First-principles data

crystal	symmetry	method	longitudinal speed of sound in a polycrystal [km/s]	transverse speed of sound in a polycrystal [km/s]	elastic Debye temperature [K]
half-Heusler FeVSb	-	PET-OMat-S (machine-learned potential)	5.437	2.791	368.2
orthorhombic ZnLaSi	Imma	DFT (PBEsol)	4.978	2.881	341.8
monoclinic Pt2Ni2Ti	C2/m	HSE06 hybrid DFT	4.825	2.249	318.3
cubic BiSnBa2O6	Fm-3m	MACE-MPA-0 (machine-learned potential)	5.281	3.030	397.6
ZrV3	Fm-3m	PET-MAD-S 1.6 (machine-learned potential)	4.536	1.325	180.2
orthorhombic W2TaTiSi2	Fmm2	DFT (PBEsol)	5.759	3.191	431.5
orthorhombic Nb2WCN2	Amm2	DFT (PBEsol)	7.961	4.759	714.8
cubic GaAuHf	F-43m	PET-OMat-S (machine-learned potential)	3.967	2.026	246.9
orthorhombic PtZr2Si2	Immm	DFT (PBEsol)	6.046	3.470	449.8
cubic In3AlN4	P-43m	r2SCAN meta-GGA	6.283	3.310	455.6
cubic CaNaP	F-43m	PET-OMat-S+D3(BJ) (machine-learned potential)	5.956	3.435	389.3
cubic AgY2Si	Fm-3m	PET-OMAD-S (machine-learned potential)	4.486	2.296	274.2
BaSr3Sn2Te6	Cm	DFT (PBEsol)	3.464	1.962	197.5
CsRbTe	P42/mmc	DFT (PBEsol)	2.259	1.146	101.3
cubic PtNbTi2	Fm-3m	SevenNet-0 (machine-learned potential)	4.385	1.018	136.6
trigonal Mg6SrBa2N6	P-31m	DFT (PBEsol)	6.463	3.877	516.3